DFT results

SiO2-covered Si(001) (model #2), O atom (bonded to 2 Si at 1.64 to 1.65 Å with an angle of 163°; 3.8 Å from the defect's centre; 2.4 Å into the amorphous SiO2 from the interface) at interstitial H (charge +1; 5.4 Å into the amorphous SiO2 from the interface) in a stack; PBEsol ΔSCF on HSE06 geometries (remark: atoms' shifts narrowly missed their lab check; one small model of the interface); XPS binding-energy shift of O 1s from the same atom's defect-free value: 0.59 eV; O 1s chemical shift due to initial-state effects, relative to the same atom in the defect-free system: 0.61 eV; O 1s chemical shift due to final-state effects, relative to the same atom in the defect-free system: -0.02 eV